Simulation summary

Crystal	Symmetry	System	Method	Remark	Result
Sc5Pt4In	P4/mmm	-	MS-B86bl	doubtful	N(E) within ~0.2 eV of E_F 0.512 states/eV per atom
NbCr6Mo	P4/mmm	-	mBEEF	-	N(E) within ~0.2 eV of E_F 0.529 states/eV per atom
VGe2 (vanadium digermanide)	P6_222	+3.6% (11-20) biaxial strain	GAM	-	N(E) within ~0.2 eV of E_F 0.747 states/eV per atom; strain energy 41.29 meV per atom; mean in-plane stress (negative in compression) 12.54 GPa
Hf3GaC	Pm-3m	-	PBEsol	-	N(E) within ~0.2 eV of E_F 0.453 states/eV per atom; G_VRH 83.24 GPa; VRH-averaged elastic modulus E 212.9 GPa; C11 326.4 GPa; C12 77.80 GPa; C44 63.31 GPa